Simulation summary

| compound | case | method | remark | ¹⁷O C_Q [MHz] | EFG tensor asymmetry |
|---|---|---|---|---|---|
| amorphous In-Zn oxide (In:Zn = 2:1) | O atom (bonded to 3 In and 1 Zn; 2.85 Å from the defect) at interstitial H (charge -1; as a hydroxyl; nearest metals Zn at 2.5 Å, In at 2.6 Å, In at 2.6 Å, Zn at 2.7 Å and In at 2.9 Å) | r²SCAN | such values missed their lab check; a learned potential made the glass; it may ionize in a larger cell; metals trap two of the electrons, and in HSE06 such forms are almost never as stable as charge +1; includes a lasting rearrangement of the glass | -2.93 | 0.61 |